Computed values

optB88-vdW predicts that Pd2Pt3Ag4 (space group Fmm2) has a calculated E_gap of 0.00 eV.